Simulation summary

## substitutional N at the O site in a-InGaZnO with In:Ga:Zn = 3:1:1, where the host O had one 1.92 Å bond to Zn and two bonds to In of 2.06 and 2.08 Å
HSE06 hybrid DFT results
remark: a learned potential made the glass; not checked against measurements, and a related check on crystals missed; a single hole may be bound too weakly; one site in one model; includes a lasting rearrangement of the glass
effective correlation energy U_eff: -0.29 eV

## interstitial O near the SiO2/Si(110) interface, interface 2, 1.2 Å deep in Si, 2 bonded Si neighbours when charged 0, 2 when charged -2
HSE06 hybrid DFT results
remark: one site in one model; its rebonding leaves an atom further out short of a bond; a charge may be bound only by the small cell; this method missed its lab check
effective U for charge state -1: -2.75 eV

## interstitial H near the interface of SiO2 on relaxed Si0.25Ge0.75(001), in the Si0.25Ge0.75, 8.7 Å from interface 1, relaxed at charge +1 with bonds to 1 Ge + 1 Si and at charge -1 with bonds to 1 Si
HSE06 hybrid DFT results
remark: one site in one model; its depth differs with its charge; this method missed its lab check
effective U for charge state 0: -0.42 eV

## interstitial H near the a-HfO2/a-In2O3 interface, on the a-In2O3 side, 0.6 Å from interface 1, bonds: 1 O at charge +1, 2 Hf and 1 In at charge -1
TASK results
remark: one site in one model; its depth differs with its charge; the same calculation in HSE06 missed its lab check
effective U for charge state 0: -4.24 eV